First-principles data

A Zr substitutional on Al (Zr_Al) in YAl3N4 in Cm (ordered compound, not a random alloy, Wyckoff site 2a, 4 × N at d_avg = 1.95 Å) was studied in DD-RSH-CAM (remark: less sure for a partly filled d or f shell; this method missed its lab check), where its transition level above valence band (+1/0) equals 4.01 eV and its transition level below conduction band (+1/0) equals 0.26 eV.

Within r2SCAN, the H–vacancy complex (H_i–v_In) in InP (most stable configuration of each charge state) is found to have a transition level above valence band (-1/-2) of 0.44 eV, a pressure coefficient of the transition level's height above the valence band (-1/-2) of -22 meV/GPa and a pressure coefficient of the transition level's depth below the conduction band (-1/-2) of 108 meV/GPa.

A substitutional Ir impurity (Ir_Ge) in Ge was studied in HSE06 (remark: an unsure finite-size correction; spin-orbit coupling matters here, and is left out; less sure for a partly filled d or f shell; this method missed its lab check), where its transition level above valence band (+1/0) equals 0.12 eV, its transition level below conduction band (+1/0) equals 0.64 eV, its transition level above valence band (0/-1) equals 0.40 eV and its transition level below conduction band (0/-1) equals 0.36 eV.

Within rev-vdW-DF2, Ge_Se defect in a free-standing 1T-PtSe2 monolayer (remark: such values missed their lab check) is found to have a transition level above valence band (+1/0) of -0.11 eV, a transition level below conduction band (+1/0) of 1.41 eV, a transition level relative to the vacuum level (+1/0) of -5.97 eV, a transition level above valence band (0/-1) of 1.20 eV, a transition level below conduction band (0/-1) of 0.10 eV and a transition level relative to the vacuum level (0/-1) of -4.66 eV.